DFT results

[r2SCAN+rVV10] β-Si3N4(10-10) (4.5 NH2/nm², 4.5 NH/nm²), surface N atom (bonded to 3 H and Si; donating an H bond to Cl, donating 2 H bonds to N; level with the adsorbate-free surface's top heavy atom) beside reacted HCl (split into Cl (with no bond to the surface) and H (on N)), 0.76 nm⁻² coverage (remark: other products may be lower): min. N-H bond distance = 1.03 Å, d_max(N–H) = 1.05 Å, nitrogen–silicon bond length = 1.82 Å, d_min(H···N) as H-bond donor = 1.90 Å, H-to-acceptor separation in the H bond donated to chlorine = 2.08 Å